Calculations on thermal ALD of Ir on Ir(111) from IrH(CO)4, then O2, then NH3 (doses: 10 Pa for 2 s then 100 Pa for 10 s then 100 Pa for 10 s, with 5 s purges) with a mean-field microkinetic model on RPBE//rev-vdW-DF2 (worse than guessing on published processes) (remark: this model missed its lab check; the model has no sink for the precursor's carbon, so any that stays limits growth; unlimited, CVD-like growth from an endless supply of gas) yield a net Ir growth per cycle at 200 °C of 1800 atoms/nm².